Zr16Al3Ca2N21 (R3m) | r²SCAN | reflectance difference between polarizations at 800 nm: 1 points
ScBiO4 (P2/c) | HSE | V/N: 12.5 Å³ per atom
double perovskite barium nickel tungstate(111) | r2SCAN+U | IP: 4.62 eV
Ag2AuGe2Si3P6 (Cm), (13-1) surface | r²SCAN (remark: may be polar) | surface energy per unit area: 1.00 J/m²
CsCrVO3F3 (Pnma) | r2SCAN+U | mass per unit volume: 4.39 g/cc | energy above the convex hull of competing phases: -10 meV/atom
Ru7LiN (Imm2), wavelength: 633, thickness: 10 | r²SCAN | b* (yellowness/blueness): -1 | chroma in the L*a*b* color space: 1 | fraction of incident solar radiation absorbed by a flat surface: 31 % | light transmittance τ_v of a layer of thickness 10 nm under daylight illumination: 8 % | hyperbolic window width ΔE: 0.00 eV | reflectance difference between polarizations at 633 nm: 3 points
HfNi3Y4O14(10-11) (R-3m), no spin | r2SCAN+U (remark: may be polar) | surface energy per unit area: 1.49 J/m²
Zn5Se3Cl4 (C2/m) | HSE | V/N: 26.4 Å³ per atom